Simulation summary

We ran r2SCAN+D4 on Cl<sub>24</sub>CuGa<sub>6</sub>Sb<sub>7</sub>Te<sub>8</sub> [P-1] and found that its theoretical density is 3.79 g/cc and its E<sub>compound</sub> − E<sub>competing</sub> phases is -7 meV/atom.